DFT results

C14 Laves phase TaFe₂ was studied in DFT-PBE, where its average volume per atom equals 13.0 Å³ per atom.
Within DFT-PBEsol, SiSn (Cm) (+3% shear deformation between [100] and [010]) is found to have a mean distance to the closest neighbouring atom of 2.501 angstrom, a distance from tin to the closest atom in its first coordination shell of 2.532 angstrom and a maximum distance from Sn to its first-shell neighbors of 2.810 angstrom.
Within SevenNet-0 (machine-learned potential), Ni₃AgIn₂ (I4mm) (remark: without LO-TO splitting) is found to have a highest optical phonon frequency at Γ of 208 1/cm.
HfSSe (P3m1) (+2.25% shear strain between [1-100] and [0001]) was studied in DFT (LDA), where its energy relative to the unstrained structure equals 0.497 meV atom⁻¹ and its shear component of the stress tensor equals 0.331 GPa.